MgMnZn2N (#123)
functional: MACE-MPA-0 (machine-learned potential)
remark: not the ground state
shear modulus (Hill average): 33.53 GPa
Young's modulus (Hill average): 88.72 GPa
elastic constant C11: 125.5 GPa
elastic constant C12: 36.44 GPa
elastic constant C13: 66.54 GPa
elastic constant C33: 196.4 GPa

Hg2Cd2S2TeSe (#8), Cm atomic arrangement
functional: PET-OMAD-S (machine-learned potential)
shear modulus (Hill average): 14.02 GPa
Young's modulus (Hill average): 38.52 GPa
highest zone-centre vibration of the computed cell: 268.6 cm⁻¹
energy relative to the R3m order: -11.25 meV/atom
Poisson's ratio (Hill average): 0.373
longitudinal speed of sound in a polycrystal: 3.236 km/s

Zn2SnSe4 (#121)
functional: DFT (r2SCAN)
shear modulus (Hill average): 22.43 GPa
Young's modulus (Hill average): 56.09 GPa
elastic constant C11: 53.41 GPa
elastic constant C12: 25.34 GPa
elastic constant C13: 30.19 GPa

W3Sn (#223)
functional: PET-OMat-S (machine-learned potential)
shear modulus (Hill average): 90.99 GPa
Young's modulus (Hill average): 241.6 GPa
elastic constant C11: 421.8 GPa
elastic constant C12: 139.7 GPa
elastic constant C44: 67.36 GPa
Poisson's ratio (Hill average): 0.328

Ir2AlIn (P-3m1)
functional: MACE-MPA-0 (machine-learned potential)
shear modulus (Hill average): 51.07 GPa
Young's modulus (Hill average): 141.2 GPa
elastic constant C11: 319.1 GPa
elastic constant C12: 170.6 GPa
elastic constant C13: 139.7 GPa
elastic constant C33: 270.6 GPa

Ta5VPtSb (Pmm2)
functional: SevenNet-l3i5 (machine-learned potential)
shear modulus (Hill average): 55.06 GPa
Young's modulus (Hill average): 150.9 GPa
Poisson's ratio (Hill average): 0.370
longitudinal speed of sound in a polycrystal: 4.219 km/s
transverse speed of sound in a polycrystal: 1.916 km/s
elastic Debye temperature: 247.2 K

BaAlSiF (#129)
functional: PET-MAD-S 1.6 (machine-learned potential)
shear modulus (Hill average): 32.19 GPa
Young's modulus (Hill average): 80.17 GPa
elastic constant C11: 105.5 GPa
elastic constant C12: 29.63 GPa
elastic constant C13: 35.88 GPa
elastic constant C33: 66.93 GPa

Pb3TaHf2O9 (P-3m1)
functional: MACE-MPA-0 (machine-learned potential)
shear modulus (Hill average): 61.32 GPa
Young's modulus (Hill average): 163.6 GPa
elastic constant C11: 234.4 GPa
elastic constant C12: 125.0 GPa
elastic constant C13: 128.7 GPa
elastic constant C33: 241.0 GPa

Sc3Hf2TaCo6 (#65)
functional: SevenNet-l3i5 (machine-learned potential)
shear modulus (Hill average): 33.05 GPa
Young's modulus (Hill average): 91.54 GPa
Poisson's ratio (Hill average): 0.385
longitudinal speed of sound in a polycrystal: 4.404 km/s
transverse speed of sound in a polycrystal: 1.906 km/s
elastic Debye temperature: 256.5 K

Co2Cu4Al9 (#164)
functional: SevenNet-0 (machine-learned potential)
shear modulus (Hill average): 33.77 GPa
Young's modulus (Hill average): 92.55 GPa
elastic constant C11: 163.6 GPa
elastic constant C12: 106.3 GPa
elastic constant C13: 83.78 GPa
elastic constant C33: 197.1 GPa

RbGaBiH (#156)
functional: MACE-MPA-0 (machine-learned potential)
shear modulus (Hill average): 8.99 GPa
Young's modulus (Hill average): 23.65 GPa
elastic constant C11: 44.69 GPa
elastic constant C12: 17.58 GPa
elastic constant C13: 13.04 GPa
elastic constant C33: 24.89 GPa

Al3Co (#71)
functional: MACE-MPA-0 (machine-learned potential)
shear modulus (Hill average): 59.35 GPa
Young's modulus (Hill average): 150.9 GPa
Poisson's ratio (Hill average): 0.271
longitudinal speed of sound in a polycrystal: 7.001 km/s
transverse speed of sound in a polycrystal: 3.924 km/s
elastic Debye temperature: 526.5 K

YNi2TaO6 (#146), lattice parameters set to ScNi2TaO6 values
functional: DFT-PBEsol
shear modulus (Hill average): 56.52 GPa
Young's modulus (Hill average): 155.1 GPa
elastic constant C11: 287.7 GPa
elastic constant C12: 185.9 GPa
elastic constant C13: 163.1 GPa

HfZr3CN2 (#44)
functional: PET-OMAD-S (machine-learned potential)
shear modulus (Hill average): 114.8 GPa
Young's modulus (Hill average): 287.6 GPa
Poisson's ratio (Hill average): 0.253
longitudinal speed of sound in a polycrystal: 6.380 km/s
transverse speed of sound in a polycrystal: 3.671 km/s
elastic Debye temperature: 507.2 K

VRu5 (Cmmm)
functional: MACE-MPA-0 (machine-learned potential)
shear modulus (Hill average): 143.7 GPa
Young's modulus (Hill average): 369.0 GPa
Poisson's ratio (Hill average): 0.284
longitudinal speed of sound in a polycrystal: 6.569 km/s
transverse speed of sound in a polycrystal: 3.605 km/s
elastic Debye temperature: 497.3 K

TiZr7 (Immm)
functional: MACE-MPA-0 (machine-learned potential)
shear modulus (Hill average): 27.53 GPa
Young's modulus (Hill average): 75.01 GPa
Poisson's ratio (Hill average): 0.362
longitudinal speed of sound in a polycrystal: 4.490 km/s
transverse speed of sound in a polycrystal: 2.085 km/s
elastic Debye temperature: 247.6 K

Y2ReRu2 (Immm)
functional: MACE-MPA-0 (machine-learned potential)
shear modulus (Hill average): 47.61 GPa
Young's modulus (Hill average): 127.7 GPa
Poisson's ratio (Hill average): 0.341
longitudinal speed of sound in a polycrystal: 4.661 km/s
transverse speed of sound in a polycrystal: 2.289 km/s
elastic Debye temperature: 278.8 K

Zn2GaBiO6 (R3)
functional: MACE-MPA-0 (machine-learned potential)
shear modulus (Hill average): 58.53 GPa
Young's modulus (Hill average): 156.9 GPa
elastic constant C11: 267.8 GPa
elastic constant C12: 137.0 GPa
elastic constant C13: 110.2 GPa
elastic constant C33: 232.6 GPa

Mg2CuAlS4 (#121), lattice parameters set to Mg2CuAlSe4 values
functional: DFT (r2SCAN)
shear modulus (Hill average): 21.15 GPa
Young's modulus (Hill average): 52.19 GPa
elastic constant C11: 54.22 GPa
elastic constant C12: 19.09 GPa
elastic constant C13: 21.36 GPa

KHgCl3 (#221)
functional: HSE12s
shear modulus (Hill average): 10.75 GPa
Young's modulus (Hill average): 29.15 GPa
elastic constant C11: 55.27 GPa
elastic constant C12: 23.13 GPa
elastic constant C44: 8.17 GPa
Poisson's ratio (Hill average): 0.356

Be4FeSi (#216)
functional: PET-OMat-S (machine-learned potential)
shear modulus (Hill average): 164.2 GPa
Young's modulus (Hill average): 371.0 GPa
elastic constant C11: 421.2 GPa
elastic constant C12: 39.74 GPa
elastic constant C44: 148.6 GPa
Poisson's ratio (Hill average): 0.130

ZnHfO3 (R3c)
functional: SevenNet-0 (machine-learned potential)
shear modulus (Hill average): 71.75 GPa
Young's modulus (Hill average): 190.2 GPa
elastic constant C11: 297.5 GPa
elastic constant C12: 150.5 GPa
elastic constant C13: 126.5 GPa
elastic constant C33: 247.8 GPa

Y3SbO6 (#148)
functional: DFT (r2SCAN)
shear modulus (Hill average): 55.89 GPa
Young's modulus (Hill average): 148.4 GPa
elastic constant C11: 225.2 GPa
elastic constant C12: 91.67 GPa
elastic constant C13: 114.8 GPa

LaErAg2Si2 (#164)
functional: PET-OMat-S (machine-learned potential)
shear modulus (Hill average): 44.21 GPa
Young's modulus (Hill average): 112.0 GPa
elastic constant C11: 162.2 GPa
elastic constant C12: 59.93 GPa
elastic constant C13: 51.92 GPa
elastic constant C33: 94.66 GPa

UCd2P2O10 (#12)
functional: PET-OMat-S (machine-learned potential)
shear modulus (Hill average): 34.60 GPa
Young's modulus (Hill average): 89.57 GPa
Poisson's ratio (Hill average): 0.294
longitudinal speed of sound in a polycrystal: 4.831 km/s
transverse speed of sound in a polycrystal: 2.609 km/s
elastic Debye temperature: 352.2 K

Ni3AgSb2Bi (#8)
functional: MACE-MPA-0 (machine-learned potential)
shear modulus (Hill average): 28.06 GPa
Young's modulus (Hill average): 75.67 GPa
Poisson's ratio (Hill average): 0.349
longitudinal speed of sound in a polycrystal: 3.597 km/s
transverse speed of sound in a polycrystal: 1.734 km/s
elastic Debye temperature: 218.6 K

Ta2W6NbCr (Amm2)
functional: MACE-MPA-0 (machine-learned potential)
shear modulus (Hill average): 114.5 GPa
Young's modulus (Hill average): 306.7 GPa
Poisson's ratio (Hill average): 0.339
longitudinal speed of sound in a polycrystal: 5.342 km/s
transverse speed of sound in a polycrystal: 2.639 km/s
elastic Debye temperature: 348.2 K

RbCoGaF6 (#163)
functional: MACE-MPA-0 (machine-learned potential)
shear modulus (Hill average): 14.15 GPa
Young's modulus (Hill average): 36.95 GPa
highest zone-centre vibration of the computed cell: 480.5 cm⁻¹
energy relative to the P312 order: -3.041 meV/atom
Poisson's ratio (Hill average): 0.306
longitudinal speed of sound in a polycrystal: 3.803 km/s

ZnHg4Se2Te3 (I-4m2)
functional: SevenNet-l3i5 (machine-learned potential)
shear modulus (Hill average): 12.70 GPa
Young's modulus (Hill average): 34.40 GPa
elastic constant C11: 62.25 GPa
elastic constant C12: 21.47 GPa
elastic constant C13: 34.27 GPa
elastic constant C33: 48.30 GPa

BaSrScRuO6 (F-43m)
functional: DFT (r2SCAN)
remark: not the ground state
shear modulus (Hill average): 97.73 GPa
Young's modulus (Hill average): 244.7 GPa
elastic constant C11: 313.9 GPa
elastic constant C12: 89.93 GPa
elastic constant C44: 89.23 GPa
largest spin moment on one atom: 1.749 μB

RbInS2 (#166), lattice parameters set to RbRhS2 values
functional: DFT-PBEsol
shear modulus (Hill average): 37.33 GPa
Young's modulus (Hill average): 100.9 GPa
elastic constant C11: 156.4 GPa
elastic constant C12: 79.24 GPa
elastic constant C13: 97.17 GPa

Hg5Se4Te (R3m)
functional: SevenNet-0 (machine-learned potential)
shear modulus (Hill average): 8.41 GPa
Young's modulus (Hill average): 23.58 GPa
elastic constant C11: 52.73 GPa
elastic constant C12: 33.73 GPa
elastic constant C13: 31.77 GPa
elastic constant C33: 57.63 GPa